Mn3Ge (P63/mmc): theory against experiment

Lattice constant c. Measurements give 4.32 Å (hexagonal DO19). Calculations give 4.175 Å with DFT-PBE and 4.106 Å with DFT-PBEsol.

Lattice constant a. In the lab it is 5.347 Å (D0_19, composition Mn3.4Ge) and 5.36 Å (hexagonal DO19). Calculations give 5.086 Å with DFT-PBEsol and 5.163 Å with DFT-PBE.